Calculated properties

[r2SCAN meta-GGA] K2Sn2Se5 (C2/c, no. 15), at 3 GPa: directionally averaged hole effective mass (harmonic mean) = 0.890 m₀